Calculations on MoCl₅ adsorbed on fluorinated β-Ga₂O₃(010) with 2.9 terminal and 8.7 bridging F per nm² (adsorbed as the whole molecule, 0.73 per square nanometre) with r²SCAN+rVV10 (remark: the surface is metastable, as it has a lower form; at best metastable, as a reacted form is lower in r2SCAN+rVV10) yield a shortest bond from adsorbate Cl to surface Ga of 2.39 Å, a shortest bond from adsorbate Mo to surface F of 2.01 Å and a largest change in Mo-Cl bond length on adsorption of 0.239 Å.